According to transition-state theory on optB88-vdW//r2SCAN+rVV10, bis(cyclopentadienyl)ruthenium adsorbed on a full inhibitor layer of (dimethylamino)trimethylsilane (bound by SiMe3(NMe2) + H* → SiC3H9* + C2H7N; 0.7 per nm²) on methylated amorphous SiO2 with 2.8 × 10¹⁴ Si-CH3/cm² and 1.4 × 10¹⁴ OH/cm² (SiOCH model) (supercell area of 1.45 nm²) (remark: not checked against measurements; one patch of a glass that a learned potential made; the slab may have a lower form; with estimated vibrations) has an Arrhenius Ea for molecular desorption at 250 °C of 0.68 eV, a common logarithm of k_des in s⁻¹ for the molecularly adsorbed species leaving intact at 150 °C of 8.2, a common logarithm of k_des in s⁻¹ for the molecularly adsorbed species leaving intact at 250 °C of 9.8 and a common logarithm of k_des in s⁻¹ for the molecularly adsorbed species leaving intact at 350 °C of 10.8.